First-principles data

Fe1 Nb1 S5 (P2₁/m)
functional: r2SCAN+rVV10
remark: doubtful
V/N: 19 Å³/atom

Pt3 Rh1 (I4/mmm)
functional: MACE-MPA-0 (machine-learned potential)
V/N: 15 Å³/atom

CaNi2Pd2Ga6 (Amm2)
functional: OFR2
V/N: 15 Å³/atom

ordered LaTa₂Si₀.₅Ge₁.₅C (I4mm)
functional: PET-MAD-S 1.6 (machine-learned potential)
V/N: 18 Å³/atom

BSe (boron monoselenide) (Fmm2)
functional: DFT-LDA
V/N: 16 Å³/atom

In1 N1 O1 Zn1 (Pmc2₁)
functional: r2SCAN meta-GGA
V/N: 14 Å³/atom

Ac4 Cu4 O4 S3 Se1 (I4mm)
functional: DFT (PBEsol)
V/N: 18 Å³/atom

Bi1 N1 Pr2 (P4/nmm)
functional: r2SCAN meta-GGA
V/N: 26 Å³/atom

C1 Cu2 La1 Os2 (P4/mmm)
functional: r2SCAN meta-GGA
V/N: 15 Å³/atom

I2 Rb1 Tl1 (R-3m)
functional: HSE06 hybrid DFT
V/N: 48 Å³/atom

Na2AuCoO4 (Amm2)
functional: MACE-MPA-0 (machine-learned potential)
remark: not the ground state
V/N: 15 Å³/atom

C2 Sc2 V1 (C2/c)
functional: r2SCAN meta-GGA
V/N: 14 Å³/atom

Cd1 Pb1 S1 Se3 Zn2 (Pmm2)
functional: SCAN+rVV10
V/N: 26 Å³/atom

Cr1 Mn1 Ta2 V2 (P4mm)
functional: PET-OMat-S (machine-learned potential)
V/N: 14 Å³/atom

Ag1 Ga1 Zn1 (P3m1)
functional: r2SCAN meta-GGA
V/N: 16 Å³/atom

As1 Sb1 Sn1 Zn1 (Cc)
functional: HSE06 hybrid DFT
V/N: 28 Å³/atom